First-principles data

Task: estimate the HSE06 result for rhombohedral MgN2V (R-3m) (AFM, alternating (11-20) planes) (remark: doubtful: it includes the strain energy of another functional's geometry).
Answer: total energy referenced to the ferromagnetically initialised calculation 90.64 meV per V atom

Q: What does LDA give for trigonal PtS8Sn2V (P-3m1) (NM calculation) (remark: doubtful: it includes the strain energy of another functional's geometry)?
A: The total energy referenced to the ferromagnetically initialised calculation is 109.0 meV per V atom.